1. surface step ZrBr₄* + AlCl₃* → AlBrCl₃* + ZrBr₃* at the Al-terminated (110) facet of D0_23-type ZrAl₃: rev-vdW-DF2 (remark: a lower path, on which other bonds change too, may exist; a reactant or product has no intact minimum) Zr-Br separation at the saddle point for the dissociating bond 5.12 angstrom, Br–Al distance in the transition state, forming bond 2.92 angstrom, rigid-slab imaginary frequency at the first-order saddle point, given as a positive number 64 cm-1, q_Bader(ads) at the TS -2.20 e, zero-point energy correction to the forward activation energy -0.01 eV